Compound & Symmetry & System & Method & Remark & Result \\
\hline
Ge(100)-(2×1), with one SH and one H on each dimer, and every SH on the same side of the row & - & band of the bend of SH bonded to Ge (the higher in wavenumber of 2 such; one mode per cell) at the reacting site before the step S-H* + SiMe3(NMe2) → S-SiMe3* + HNMe2, 1.3 nm² cell & rev-vdW-DF2 & - & ω_harm 710 cm⁻¹ \\
InMe3 adsorbed on TiN(111), with a full layer of F in the places of the next N & - & coverage 1.08 × 10¹⁴ cm⁻², molecular state & r2SCAN+rVV10 & not checked against measurements; an idealized termination & ΔE_ads (negative means binding) -0.53 eV \\
a-In-Zn-O (cation ratio In:Zn = 1:1) & - & Zn atom (bonded to 4 O; 3.94 Å from the defect) at interstitial H (charge +1; as a hydroxyl; nearest metals In at 2.6 Å, In at 2.6 Å, In at 2.8 Å, Zn at 2.9 Å and Zn at 3.1 Å) & HSE06 on r2SCAN geometries & such values missed their lab check; a learned potential made the glass & C_Q (e²qQ/h) of ⁶⁷Zn 32.3 MHz \\
the reaction Ru(C6H6)(tmm)* → Ru(tmm)* + C6H6* on Ru(0001) precovered with 7.5 NH per nm² & - & 1.59 nm² cell, tmm: trimethylenemethane & harmonic transition-state theory on rev-vdW-DF2 & this method missed its lab check on clean surfaces' barriers; the layer has a lower arrangement that the search missed; the path may rise further; only an estimate, as no saddle converged; may be too fast, as any rise to the separated fragments isn't counted & lg(k_fwd/s⁻¹) at 200 °C 1.9; lg(k_fwd/s⁻¹) at 300 °C 3.8; lg(k_fwd/s⁻¹) at 400 °C 5.1 \\
zinc-blende GaP & F-43m & N on P's site next to S on P's site, charge 0, spin 1/2, about Cs symmetry, nucleus: Ga with 1 N at 2.03 Å and 3 P at 2.37 to 2.40 Å, 3.33 Å from the atom with the most spin & r2SCAN on HSE06 geometries & this charge is never the stable one & spin density integrated over the atom's Voronoi cell 0.047 electrons \\
bond scission of adsorbed HN(CH₃)₂ that gives N(CH₃)₂* and H* on platinum (111) & - & - & harmonic transition-state theory on optB88-vdW//rev-vdW-DF2 & the same calculation in rev-vdW-DF2 missed its lab check on barriers & lg(k_fwd/s⁻¹) at 200 °C 2.4; lg(k_fwd/s⁻¹) at 300 °C 4.3; lg(k_fwd/s⁻¹) at 400 °C 5.7; log10 of the backward rate constant in site⁻¹ s⁻¹ at 300 °C and unit coverages 9.5; log10 of the reactive sticking probability at 300 °C -0.4 \\
β-Si3N4(0001) with 6.0 NH2 and 6.0 NH per nm² & - & reaction N-TaCl4* + N2H4 → N-TaCl3(NHNH2)* + HCl (co-reactant's ligand exchange; following N-H* + TaCl5 → N-TaCl4* + HCl; the grafted Ta is bonded to one N of the surface; one surface proton has also moved), 1.50 nm² cell & transition-state theory on r2SCAN+rVV10 & this method missed its lab check on barriers; a higher saddle may lie on the way; other bonds change too; the products lie above the transition state & log10 of the first-order rate constant in s⁻¹ for barrier crossing from the adsorbed state at 400 °C 2.4 \\
monoclinic ZrO₂ & - & complex formed by a Sc-on-Zr substitution and a Sc-on-Zr substitution, lowest-energy configuration for each charge state & r2SCAN meta-GGA & the pair may not be bound; not checked against measurements & relaxation volume in charge state -2 with the Fermi level at the valence band maximum 1.3 Å^3; relaxation volume of the defect with charge -2, electron chemical potential at the CBM 1.1 Å^3; change in formation energy per unit tensile biaxial strain in the (001) plane for charge state -2 with the Fermi level at the valence band maximum -53 meV/%; ∂E_form/∂ε for [100] uniaxial loading with free lateral relaxation, tensile strain positive, charge -2, Fermi energy at the VBM -79 meV/% \\
non-crystalline As₂Se₃ & - & one H2 molecule, deepest energy well in a single cell, centered 2.9 Å from the closest atom of the undisturbed matrix, with a closest contact of 2.87 Å between H and Se & r2SCAN+rVV10 & not checked against measurements; a learned potential made the glass & gas insertion energy E_ins (w.r.t. the free gas, negative for binding) -0.05 eV; zero-point correction to the dissolution energy 0.07 eV \\
c-In₂O₃ & - & N in an interstitial position, total magnetic moment 1 μB for q = +4 and 0 μB for q = +3, metastable configuration at q = +3 & r2SCAN meta-GGA & the same atoms are lower as another defect; one charge would lose its carrier to a band & total mass-weighted distortion ΔQ (+4/+3) 3.11 amu^½ Å; ΔR_max between charge states +4 and +3 0.26 Å \\
bilayer of H-WSeTe (Te-W-Se from the bottom) on H-WSeTe (Se-W-Te from the bottom) in AbA CbC stacking & - & stacking listed bottom to top, anions in uppercase & HSE06-D3(BJ) on r2SCAN+rVV10 geometries & not checked against measurements; sensitive to the layer spacing, which this method didn't relax & energy measured from that of the AbA BaB registry 90.64 meV per unit cell \\
SiHCl₂ on Si-terminated IrSi(011) (cell axes b < a < c) pre-covered with 5.1 F/nm² & - & in-plane cell area 1.57 nm² & r2SCAN+rVV10//rev-vdW-DF2 & the same calculation in rev-vdW-DF2 missed its lab check on clean surfaces; an adsorbed state may be short-lived & E_ads − E_ads(clean surface), positive if weaker 0.37 eV \\